## cubic Cu (copper) in Fm3̄m, Zr_Cu–Cl_Cu defect pair, 108-site supercell
PBEsol on rescaled r²SCAN geometries results
remark: the same calculation in r2SCAN missed its lab check on indium's pairs in Cu and Ag
binding energy of the lowest-energy configuration found (positive = attractive): 0.336 eV